Simulation summary

According to DFT-PBEsol, a neutral Ga vacancy (site 5 of 5) in InGa5N6 (Cm) (36-atom cell) has an average outward breathing displacement of the defect's nearest neighbours of 0.196 Å and a maximum atomic displacement in the host lattice of 0.285 Å.

At the DFT (LDA) level, a sheet of 4Hc-TaSe2 (P63mc) (4 layers) shows a density of states N(E) averaged over approximately E_F ± 0.2 eV of 0.788 states/eV per atom.

According to DFT-PBEsol, ordered PdGe0.5Si0.5 (P2_1/m) has a V/N of 15 Å^3/atom.

According to DFT-PBEsol, niobium tungsten molybdenum sulfide (NbWMoS6) (Cm) (remark: doubtful: it includes the strain energy of another functional's geometry) has a formation energy of -1.0 eV per atom.

At the DFT-r2SCAN level, BaSrZrSnO6 (Pmmm) (remark: doubtful: it includes the strain energy of another functional's geometry) shows a Ba2ZrSnO6–Sr2ZrSnO6 mixing energy (P4/mmm endmembers as reference) of 1.533 meV per atom.

According to SevenNet-0 (machine-learned potential), the (0001) surface of niobium sulfide (Nb3S4) (P6_3/m) (5.0 Å thick layer) has a surface energy σ of 0.8 J m⁻².

According to DFT-PBE, V_{Ag}^0 (site 1 of 7) in AuAg7 intermetallic (Pmm2) (32-atom cell, Ag-rich growth conditions) (remark: doubtful: it includes the strain energy of another functional's geometry) has an E_f of 0.7 eV.

As measured, BiAlO3 (R3c) has a static permittivity of 94.2 (rhombohedral, ceramic, 298 K). At the DFT-PBE level, rhombohedral perovskite BiAlO3 shows a low-frequency dielectric constant of 50.

According to DFT-PBEsol, an ordered AlP0.5As0.5(11-20) slab (P3m1) (3.9 Å thick layer) has a calculated lowest direct bandgap of 2.184 eV.

According to DFT-PBEsol, the (100) surface of scandium indium oxide (ScInO3) (C2/m) (17.3 Å thick layer) has an ionization potential of 6.7 eV.

According to DFT-r2SCAN, As_{O} (3-fold site) in zirconium orthogermanate (F222) (ε_biaxial = +1.5%, strain plane (110) in the ordered-cell basis, doping level 1/20) (remark: doubtful: it includes the strain energy of another functional's geometry) has a substitution energy of 6.5 eV.

According to DFT-PBEsol, a (100)-oriented film of tungsten(IV) oxide (approximately 10 Å thick) has a work function of 5.9 eV.

At the DFT-PBEsol level, an ordered FeSe0.5Te0.5(100) slab (Pmmn) (5.8 Å thick layer) shows a magnetic moment of 0.8 μ_B/atom.

According to DFT-PBE, V_{Pb}^0 in Li2PbIn intermetallic (P4/mmm) (cell size N_atoms = 32) has an average outward breathing displacement of the defect's nearest neighbours of -0.068 Å and a maximum atomic displacement in the host lattice of 0.095 Å.

According to DFT-PBEsol, the (11-20) surface of indium gallium aluminum arsenide (InGaAlAs3) (P3m1) (6.2 Å thick layer) has a mean distance to the closest neighbouring atom of 2.482 Å, a film thickness (nucleus to nucleus) of 4.855 Å and a shortest interatomic distance of 2.438 Å.

According to PET-MAD-S 1.6 (machine-learned potential), ZrTiCS (R3m) has a second-order elastic constant C44 of 123.7 GPa, a Voigt-Reuss-Hill Poisson ratio ν_VRH of 0.223, a v_L (polycrystal) of 7.544 km/s, an aggregate shear-wave velocity V_S of 4.504 km/s and an elastic-constant Debye temperature T_D of 613.7 K.

At the PW91 level, an α-quartz-type beryllium difluoride(0001) slab (10.4 Å thick layer) shows an E_vac − E_CBM of 2.5 eV.

According to PET-OMAD-S (machine-learned potential), the (100) surface of AgCu2Sn (Pmn21) (8.9 Å film) has a surface energy σ of 0.9 J m⁻².

According to PBE+D3(BJ), a neutral Al vacancy (next to 4 Ag and 8 Al) in AgAl3 (C2/m) (36-atom cell) has a density of states N(E) averaged over approximately E_F ± 0.4 eV of 0.377 states/eV per atom.

According to DFT-PBEsol, B substituting for Si (site 8 of 8) in GeSi2 (Cm) (1 in 16) has an a of 20.08 Å, a lattice constant b of 3.845 Å, a lattice parameter c of 6.662 Å, a doped-site bond distance d_avg, averaged over the 4 nearest neighbours of 2.104 Å and a ΔV_atom/V_atom of -3.716 %.

According to MACE-MPA-0+D3(BJ) (machine-learned potential), half-Heusler ZrPdSn has a formation energy of -0.8 eV per atom.

At the RPBE level, a Cu3Au-type ZnPt3(111) slab (4.5 Å thick layer) shows a density of states N(E) averaged over approximately E_F ± 0.2 eV of 1.123 states/eV per atom.

According to optB88-vdW, a freestanding sheet of Bi2SSeTe (R3m) (3-layer slab) has a calculated lowest direct bandgap of 0.249 eV.

According to DFT-PBE, an ordered Si0.5Sn0.25Ge0.25(110) slab (P4/mmm) (10.9 Å thick layer) has a surface energy σ of 0.3 J m⁻².

According to DFT-r2SCAN, a hexagonal cadmium(II) telluride(10-10) slab (7.9 Å thick layer) has a surface energy σ of 0.2 J m⁻².

At the DFT-PBEsol level, a neutral Nb vacancy in TaNbN (P3m1) (27-atom cell) shows a density of states N(E) averaged over approximately E_F ± 0.4 eV of 0.400 states/eV per atom.

According to DFT-PBEsol, V_{Al}^0 in aluminium antimonide (F-43m) (cell size N_atoms = 32) (remark: doubtful: the moment doesn't fit the electron count, so bands are partly filled on this k-mesh) has a net spin magnetic moment per cell of 1.597 μB and a maximum atom-resolved spin moment of 0.097 μB.

According to DFT-PBE, the (11-20) surface of TaWCO (P3m1) (9.1 Å film) has a mean distance to the closest neighbouring atom of 1.984 Å, a film thickness (nucleus to nucleus) of 9.099 Å and a shortest interatomic distance of 1.879 Å.

At the revPBE level, strontium lanthanum tantalum arsenide (Sr2LaTaAs4) (C2/m) shows a density of states N(E) averaged over approximately E_F ± 0.2 eV of 0.200 states/eV per atom.

At the r²SCAN+D3(BJ) level, the (110) surface of PbLi2Sn intermetallic (Fm-3m) (9.9 Å thick layer) (remark: doubtful: it includes the strain energy of another functional's geometry) shows a surface energy σ of 0.6 J m⁻².

At the DFT-r2SCAN level, a (100)-oriented film of ordered Ga0.4Al0.6As (~8 Å slab cut parallel to the {110} planes of the cubic parent structure) shows an ionization potential of 5.5 eV.

According to DFT (LDA), an ordered Mg0.25Cd0.5Zn0.25O(11-20) slab (P3m1) (6.8 Å thick layer) has an E_vac − E_CBM of 4.8 eV.